Calculated properties

We ran rev-vdW-DF2 on an ordered monolayer of the carboxylic acid C19H38O2 (R-COOH → RCOO* + H*, R = octadecyl, H* on a surface anion) on clean AlN(101̄0) surface (remark: this kind of calculation missed its lab check) and found that its molecular areal density of lowest energy per molecule (candidates 2.59, 3.24 and 4.32) is 3.24 molecules/nm².
When Cd on Nb's site in Nb4N3 in I4/mmm (the lowest of the inequivalent sites, rich limits set by the pure elements or spontaneous vacancies, ignoring other compounds) is calculated with RPBE on r2SCAN geometries (remark: not checked against measurements), the heat of solution of bulk cadmium at the Nb-rich limit is 3.25 eV and the heat of solution of bulk cadmium at the N-rich limit is 1.88 eV.